formula, space group, case, functional, remark, result
intermetallic LaZnGa3, -, "thin film exposing the (100) face, roughly 9 Å in thickness, outermost Ga sites occupied by Al", r2SCAN, doubtful, density of states within about 0.2 eV of the Fermi energy 0.459 states/eV per atom
RhAg8, I4/mmm, "(110) surface, 12.0 Å film", rVV10, -, density of states within about 0.2 eV of the Fermi energy 0.415 states/eV per atom
Mg5Hf3, P4/mmm, -, HSEsol, -, density of states within about 0.2 eV of the Fermi energy 0.495 states/eV per atom
intermetallic MnCo, "P-3m1, trigonal", "(10-10) surface, 4.2 Å slab", AM05, doubtful, density of states within about 0.2 eV of the Fermi energy 1.464 states/eV per atom; degree of spin polarisation around EF -15.44 %; largest local spin magnetic moment μ_spin 1.906 μB
intermetallic GdPdAl, -, "thin film exposing the (10-10) face, roughly 12 Å in thickness, outermost Gd sites occupied by Y", PBEsol, -, density of states within about 0.2 eV of the Fermi energy 0.756 states/eV per atom; degree of spin polarisation around EF 2.34 %; largest local spin magnetic moment μ_spin 6.995 μB
ordered Zr2CTe0.5Se0.5, "P-6m2, hexagonal", "(11-20) surface, 5.2 Å slab", HSE06, -, density of states within about 0.2 eV of the Fermi energy 0.308 states/eV per atom
intermetallic NbRh8, "I4/mmm, tetragonal", "(001) surface, 7.6 Å slab", HSE06, -, density of states within about 0.2 eV of the Fermi energy 0.977 states/eV per atom
HfTa4Ir5, P4/mmm, "(110) surface, 4.1 Å film", r2SCAN, -, density of states within about 0.2 eV of the Fermi energy 0.926 states/eV per atom
CoGe2 (cobalt germanide), "I4/mcm, tetragonal", -, HSEsol, -, density of states within about 0.2 eV of the Fermi energy 0.288 states/eV per atom
intermetallic MgTi4Rh5, "P4/mmm, tetragonal", "(110) surface, 8.8 Å slab", r2SCAN+SOC, -, density of states within about 0.2 eV of the Fermi energy 0.512 states/eV per atom
Ca2LaN2 (calcium lanthanum nitride), "R-3m, rhombohedral", -, PBEsol, -, density of states within about 0.2 eV of the Fermi energy 0.208 states/eV per atom; Voigt–Reuss–Hill shear modulus 17.18 GPa; Young's modulus E in the Hill approximation 46.10 GPa; elastic stiffness c11 132.7 GPa; elastic stiffness c12 38.65 GPa; elastic stiffness c13 13.47 GPa
intermetallic Ti2MoAl3, -, "thin film exposing the (100) face, with a thickness of about 8 Å, orientation given in the ordered crystal's own axes", TM, -, density of states within about 0.2 eV of the Fermi energy 0.588 states/eV per atom